Simulation summary

DFT (PBE) run on In3Sb2As [P3m1] finished: average volume per atom = 34.2 A^3/atom